DFT results

r2SCAN+rVV10 predicts that RhLaSb in I4_1md, no. 109 has a worst-axis resistivity scaling figure of merit ρ0 × λ of 39.7 ×10⁻¹⁶ Ω m².

r2SCAN+U gives Ni2PdF8 in C2/m a conduction-band effective mass of 5.40 m0.

r2SCAN shifted to the HSE06 gap with spin–orbit coupling gives PbNa3Cs3Br8 in R-3m, no. 166 a long-wavelength refractive index of 1.77, an electronic dielectric constant of 3.13, a n(589 nm) of 1.82, a long-wavelength refractive-index anisotropy of 0.002, a birefringence value (Δn) at λ = 589 nm of 0.004 and an Abbe no. of 20.

r2SCAN with spin–orbit coupling predicts that HgTl2F8 in C2/m, no. 12 has a spin splitting ΔEVB of 0.00 meV, a valence-band spin-splitting coefficient α of 0.00 eV Å, a conduction-band spin splitting of 0.00 meV and a spin-splitting strength α in the conduction band of 0.00 eV Å.

r2SCAN+U shifted to the HSE06 gap predicts that Mo2Ca3Si4O14 in C2/c, no. 15 has a direct absorption onset at α = 1 μm⁻¹ of 3.94 eV, a calculated absorption onset relative to the band gap of 0.74 eV, a direct absorption onset at α = 10 μm⁻¹ of 4.27 eV, a direct-transition absorption coefficient α(589 nm) of 0.00 per μm and an ideal solar conversion efficiency of a 0.5 micron thick PV cell without phonon-assisted absorption of 0.1 %.

r2SCAN predicts that Pd3Pt5 in P4/mmm has a worst-axis resistivity scaling figure of merit ρ0 × λ of 5.95 ×10⁻¹⁶ Ω m² and a charge-current spin polarization Pj of -4 %.

r2SCAN gives CeScSi-type TiGdGe a normalized volume derivative of the magnetic moment, (V/M)(dM/dV) of 0.08 and an incompressibility K of 87.7 GPa.

r2SCAN predicts that SnAgBa2 in P2_1/m, no. 11 has a bare conduction-electron plasma energy Ep of 2.02 eV, a smallest eigenvalue of the unscreened plasma frequency tensor of 1.50 eV, a lowest plasmon energy of 8.67 eV, an αs (opaque sample) of 56 %, a visible light transmittance of a 10 nm film of 40 % and a width of the energy range where the principal components of Re ε differ in sign of 0.00 eV.

r2SCAN predicts that PbGeF6 in R-3, no. 148 has an electron DOS effective mass of 0.76 m0, a CB effective density of states at 300 K of 1.7e+19 cm⁻³, an E_CB2 − E_CB1 of 2.01 eV, a mh* of 7.7 m0, a m*_DOS,h of 19 m0 and a 300 K effective density of valence-band states NV of 2.1e+21 cm⁻³.

r2SCAN predicts that Ba2CmO4 in Pbam, no. 55 has a calculated band-gap energy (incl. SOC) of 0.69 eV.

r2SCAN predicts that In3Au2Ca in Pmc2_1, no. 26 has an elastic constant C44 of 15.4 GPa and an elastic constant C55 of 24.6 GPa.

r2SCAN gives Y8Ge5Te in I-4, no. 82 a total magnetic moment per atom of 0.14 μB/atom.

r2SCAN gives the 197Au Mössbauer parameters of AuNi4Hf in F-43m, no. 216 a quadrupole splitting (QS) at the Au site of 0.00 mm/s.

r2SCAN predicts that AlSr8 in I4/mmm, no. 139 has a worst-axis resistivity scaling figure of merit ρ0 × λ of 35.6 ×10⁻¹⁶ Ω m².

r2SCAN gives AlGaAu6Ba2 in C2/m, no. 12 a N_5d(EF) of Ba in states/(eV·Ba atom) of 0.45, a N_5d(EF) of Au in states/(eV·Au atom) of 0.057, a N_4s(EF) of Ga in states/(eV·Ga atom) of 0.057, a N_4p(EF) of Ga in states/(eV·Ga atom) of 0.48 and a N_3p(EF) of Al in states/(eV·Al atom) of 0.46.

r2SCAN+rVV10 predicts that CuNiSr2Sb2 in P-6m2, no. 187 has an ωp of 3.05 eV, a √⟨v_F²⟩ of 4.37 ×10⁵ m/s, an interconnect figure of merit ρλ of 27.7 ×10⁻¹⁶ Ω m², a lowest Drude plasma frequency of 0.60 eV, a Drude plasma energy (maximum over directions) of 3.72 eV and a resistivity × MFP along the best axis of 19.6 ×10⁻¹⁶ Ω m².